Calculations on an O atom (bonded to 1 In and 2 Ga; 2.81 Å from the defect) at interstitial H (charge -1; as a hydroxyl; nearest metals Ga at 2.2 Å, Zn at 2.4 Å, In at 2.7 Å, Ga at 2.8 Å and Zn at 2.9 Å) in low-density non-crystalline InGaZnO4 (mass density 5.53 g/cm³) with HSE06 on r2SCAN geometries (remark: such values missed their lab check; a learned potential made the glass; metals trap two of the electrons, and in HSE06 such forms are almost never as stable as charge +1; includes a lasting rearrangement of the glass) yield a C_Q (e²qQ/h) of ¹⁷O of 5.76 MHz.